Simulation summary

intermetallic V₂W [C2/m] by PBEsol -> avg. 1NN shell distance (V site) 2.777 Å